First-principles data

K₆H₄IBr (C2/m, monoclinic) by GGA-PBEsol (remark: without LO-TO splitting) -> highest optical phonon frequency at Γ 679 cm^-1
HgGa₂Se₄ (mercury gallium selenide) (P-42m, tetragonal) by r²SCAN (remark: without LO-TO splitting) -> highest optical phonon frequency at Γ 264 cm^-1
Co₂C (dicobalt carbide) (Pnnm, orthorhombic), -2.25% biaxial strain in (001), no Poisson relaxation by GGA-PBEsol (remark: without LO-TO splitting) -> highest optical phonon frequency at Γ 764 cm^-1
pyrite-type zinc peroxide, biaxially strained by +1% in the (001) plane by r²SCAN (remark: without LO-TO splitting) -> highest optical phonon frequency at Γ 877 cm^-1
thiogallate-type cadmium aluminum selenide, same cell size and shape as MgAl₂Se₄ by PET-OMat-S (machine-learned potential) (remark: without LO-TO splitting) -> highest optical phonon frequency at Γ 364 cm^-1
Cd₆S₂Te₃Se (P1, triclinic), same cell size and shape as Hg₆S₂Te₃Se by GGA-PBEsol (remark: without LO-TO splitting) -> highest optical phonon frequency at Γ 259 cm^-1
sodium copper selenide NaCuSe (Cmcm, orthorhombic), under 6 GPa by r²SCAN (remark: without LO-TO splitting) -> highest optical phonon frequency at Γ 327 cm^-1
rubidium rhodium sulfide RbRhS₂ (R-3m, rhombohedral) by PET-MAD-S 1.6 (machine-learned potential) (remark: without LO-TO splitting) -> highest optical phonon frequency at Γ 317 cm^-1
tin lead silicide Sn₂PbSi (P3m1, trigonal), under 3 GPa by HSE (remark: without LO-TO splitting) -> highest optical phonon frequency at Γ 444 cm^-1
LiLaPbSeTe₂ (Cmcm, orthorhombic) by r²SCAN (remark: without LO-TO splitting) -> highest optical phonon frequency at Γ 344 cm^-1
cesium gold rhodium chloride CsAu₂RhCl₆ (R-3, rhombohedral) by MACE-MPA-0 (machine-learned potential) (remark: without LO-TO splitting) -> highest optical phonon frequency at Γ 290 cm^-1
TiAl3-type InPd₃, +1.5% [110] uniaxial strain by GGA-PBEsol (remark: without LO-TO splitting) -> highest optical phonon frequency at Γ 206 cm^-1
cadmium zirconium nitride Cd₂ZrN₂ (P-3m1, trigonal) by GGA-PBEsol (remark: without LO-TO splitting) -> highest optical phonon frequency at Γ 568 cm^-1
Ba-Sc-Sn compound BaScSn (P4/nmm, tetragonal) by SevenNet-l3i5 (machine-learned potential) (remark: doubtful: it relaxed to a cell whose proportions differ from the given one's by over 8%; without LO-TO splitting) -> highest optical phonon frequency at Γ 177 cm^-1
CsNO3 (Pmmn) by r²SCAN+D3(BJ) (remark: without LO-TO splitting) -> highest optical phonon frequency at Γ 1412 cm^-1
Mg₂CdSeTe₂ (C222, orthorhombic), same cell size and shape as CdMg₂STe₂ by SevenNet-l3i5 (machine-learned potential) (remark: without LO-TO splitting) -> highest optical phonon frequency at Γ 283 cm^-1
Heusler InPd₂Mn, under 5 GPa by PET-OMat-S (machine-learned potential) (remark: without LO-TO splitting) -> highest optical phonon frequency at Γ 190 cm^-1
GeTe (germanium telluride) (R-3m, rhombohedral) by rVV10 (remark: without LO-TO splitting) -> highest optical phonon frequency at Γ 194 cm^-1 [measured: GeTe (rhombohedral, R3m): highest zone-centre phonon = 122 cm⁻¹ (A1 mode, Raman)]
Al-Sn-Cu compound AlSn₃Cu₂ (Fmm2, orthorhombic), -2.4% [010] uniaxial strain by MACE-MPA-0 (machine-learned potential) (remark: without LO-TO splitting) -> highest optical phonon frequency at Γ 146 cm^-1
lithium barium selenide Li₂BaSe₂ (P-3m1, trigonal) by PET-OMat-S+D3(BJ) (machine-learned potential) (remark: without LO-TO splitting) -> highest optical phonon frequency at Γ 366 cm^-1
Zr2AuGa (Pmmm) by GGA-PBEsol (remark: without LO-TO splitting) -> highest optical phonon frequency at Γ 226 cm^-1
TaFe3Ni2 (Fmm2) by SevenNet-l3i5 (machine-learned potential) (remark: doubtful: it relaxed to a cell whose proportions differ from the given one's by over 8%; without LO-TO splitting) -> highest optical phonon frequency at Γ 395 cm^-1
TaNiAs (P63/mmc) by HSE (remark: without LO-TO splitting) -> highest optical phonon frequency at Γ 359 cm^-1
AgSrSCl (P4/nmm, tetragonal), +1.2% [001] uniaxial strain by GGA-PBEsol (remark: without LO-TO splitting) -> highest optical phonon frequency at Γ 271 cm^-1